Within PBEsol, CoTi4(100) (I4/m) (d_slab = 14.0 Å) is found to have a vacuum work function of 3.72 eV.
Within mBEEF, pyrite-type N2Pd(001) (d_slab = 7.3 Å) is found to have a vacuum work function of 4.27 eV.
As3Ca4La2O2(101) (I4/mmm) (d_slab = 4.4 Å) was studied in LDA, where its vacuum work function equals 2.10 eV.
A (110) film of HfPd2Sn (about 9 Å thick, with Zr for the outermost Hf) was studied in PBEsol, where its vacuum work function equals 4.12 eV.
Within rev-vdW-DF2, Ag2CuMg(110) (Fm-3m) (d_slab = 4.4 Å) (remark: doubtful: the k-mesh, or the interpolation on it, may be too coarse) is found to have a vacuum work function of 4.36 eV.
Within HSE12s, AuPdSn(110) (I4mm) (d_slab = 10.0 Å) is found to have a vacuum work function of 4.63 eV.
Within r2SCAN, K2Ni3Se4(010) (Fddd) (d_slab = 10.4 Å) is found to have a vacuum work function of 4.10 eV.
CuNb2(101) (I4/mcm) (d_slab = 9.5 Å) was studied in HSE06, where its vacuum work function equals 4.02 eV.